Simulation summary

[r2SCAN meta-GGA] La6Co13Bi (space group I4/mcm): average volume per atom = 19.2 Å³ per atom
[r2SCAN+U] TiNb3O6 (space group R-3): average volume per atom = 13.1 Å³ per atom